With r2SCAN meta-GGA, we obtain for CuAl₃₁O₄₈ in R3, no. 146 a mass density of 4.06 g cm⁻³, a signed distance to the hull of all other phases (positive above) of 6 meV atom⁻¹ and an energy of cohesion of 6.36 eV/atom.
Calculations on cubic Laves phase GdRh₂ with r2SCAN meta-GGA yield a mass density of 11.33 g cm⁻³, a signed distance to the hull of all other phases (positive above) of -101 meV atom⁻¹, an energy of cohesion of 5.70 eV/atom and a total DOS at the Fermi energy of 0.48 per eV per atom.
Calculations on MgZn2Se3 in Cc with r2SCAN+rVV10 yield a mass density of 4.60 g cm⁻³, a signed distance to the hull of all other phases (positive above) of 20 meV atom⁻¹ and an energy of cohesion of 3.24 eV/atom.
With r2SCAN+rVV10, we obtain for PtC₂O₄N₃H₈Cl₂ in P1̄, no. 2 a mass density of 3.26 g cm⁻³, a signed distance to the hull of all other phases (positive above) of 515 meV atom⁻¹ and an energy of cohesion of 3.76 eV/atom.
With r2SCAN+rVV10, we obtain for K₃Ir₂Zn₇ in I4/mmm, no. 139 a mass density of 5.17 g cm⁻³, a signed distance to the hull of all other phases (positive above) of 191 meV atom⁻¹, an energy of cohesion of 2.48 eV/atom and a total DOS at the Fermi energy of 0.34 per eV per atom.
Calculations on inverse perovskite LiSrH₃ with r2SCAN meta-GGA yield a mass density of 2.96 g cm⁻³, a signed distance to the hull of all other phases (positive above) of -23 meV atom⁻¹ and an energy of cohesion of 2.68 eV/atom. In the lab, LiSrH3 (Pm-3m) shows a density of 2.877 g/cm³ (perovskite, X-ray powder diffraction).
Calculations on antiperovskite Yb3SnO in Pm-3m with r2SCAN meta-GGA yield a mass density of 10.08 g cm⁻³, a signed distance to the hull of all other phases (positive above) of -69 meV atom⁻¹, an energy of cohesion of 4.21 eV/atom and a total DOS at the Fermi energy of 0.39 per eV per atom.
With r2SCAN meta-GGA, we obtain for KLiMgTe2 in P2/m a mass density of 3.43 g cm⁻³, a signed distance to the hull of all other phases (positive above) of -33 meV atom⁻¹ and an energy of cohesion of 2.97 eV/atom.
With r2SCAN+rVV10, we obtain for ZnSnSbP in Cc a mass density of 5.31 g cm⁻³, a signed distance to the hull of all other phases (positive above) of 24 meV atom⁻¹ and an energy of cohesion of 3.02 eV/atom.
With r2SCAN+rVV10, we obtain for La₂Pt₃Ge in Pmm2, no. 25 a mass density of 11.60 g cm⁻³, an energy of cohesion of 6.28 eV/atom and a total DOS at the Fermi energy of 0.48 per eV per atom.
With r2SCAN meta-GGA, we obtain for half-Heusler CaAuBi a mass density of 9.00 g cm⁻³, a signed distance to the hull of all other phases (positive above) of -101 meV atom⁻¹, an energy of cohesion of 3.40 eV/atom and a total DOS at the Fermi energy of 0.09 per eV per atom.
With r2SCAN meta-GGA, we obtain for tetragonal InTe in I4/mcm a mass density of 6.04 g cm⁻³, a signed distance to the hull of all other phases (positive above) of 93 meV atom⁻¹ and an energy of cohesion of 2.72 eV/atom. Experimentally, it has a density of 6.29 g/cm³ (tetragonal).